DFT results

Within PBE0-D3(BJ)//ωB97X-D3(BJ), the gas-phase ion-pair formation e⁻ + Pt(CO)3(PMe3) → Pt(CO)3⁻ + PMe3⁺ + e⁻ (remark: not checked against measurements) is found to have a thermochemical onset at 0 K of 7.49 eV.
Ir6 cluster adsorbed on clean alpha-MoO3(010) (lowest-energy geometry found, no chemical reaction with the support) was studied in r2SCAN+rVV10 (remark: this method missed its lab check; includes a change of depth between the clusters), where its E_3 + E_3 − EN (adsorbed clusters, N the total number of atoms) equals 1.93 eV.